Computed values

Compound & System & Theory & Remark & Result \\
\hline
near-interface regular Al–O bond, a-Al2O3 on a-In3GaZn2O8 & 0.0 Å into the amorphous Al2O3 from interface 1, total charge 0, reaction: among the atoms of Al-O + HF, a step that breaks Zn-O, Zn-O, O-H, O-Al and Al-O and forms Ga-O, Zn-O, Zn-O, Zn-O, O-H and Al-O & r2SCAN+rVV10 & one path at one site in one model; may include a change elsewhere in the stack; not checked against measurements & energy of reaction (final minus initial state) -0.19 eV \\
adsorbed CH2NH2 on Co/Si-terminated CoSi2(110) & - & rev-vdW-DF2 & - & shortest adsorbate-to-substrate C–Si bond distance 1.94 Å; shortest adsorbate-to-substrate N–Si bond distance 1.98 Å; C–H bond distance in the adsorbate 1.10 Å; C–N bond distance in the adsorbate 1.49 Å; longest N–H bond in the adsorbed species 1.04 Å \\
silicon (Si) & (C_Si + Au_Si) complex, charge -1, spin 1, about C3v symmetry, nucleus: Si with 4 Si at 2.35 to 2.37 Å, 3.82 Å from the atom with the most spin, mean of 6 alike & DD-PBE0 on HSE06 geometries & the isotropic part lacks core polarization & A_iso(²⁹Si) -11.0 MHz; ²⁹Si dipolar hyperfine coupling T (A∥ = a_iso + 2T) -1.88 MHz \\
gaseous MoHF⁻ & sextet, anion of: fluorohydridomolybdenum & ωB97X-D3(BJ) & - & Hirshfeld charge of the molybdenum atom -0.19 e; Hirshfeld charge of the hydrogen atom -0.32 e; Hirshfeld charge of the fluorine atom -0.49 e; integrated spin density on the Mo atom (Hirshfeld partitioning) 4.83; integrated spin density on the H atom (Hirshfeld partitioning) 0.07; integrated spin density on the F atom (Hirshfeld partitioning) 0.10 \\